When an Al atom (bonded to H and 2 C, and to O of the surface) of intact adsorbed AlHMe2 on α-cristobalite SiO2(101) slab terminated by 2.4 Me3SiO and 2.4 OH groups per nm² of surface (adsorbed at an areal density of 0.61/nm²) is calculated with r2SCAN+rVV10 (remark: one of several forms of this termination), the Al–H bond length is 1.61 Å, the minimum bond distance r_min(Al–C) is 1.97 Å, the max. Al-C bond distance is 1.98 Å, the Al–O(surf) bond length is 1.99 Å and the vertical distance above the highest heavy atom of the adsorbate-free surface is -1.8 Å.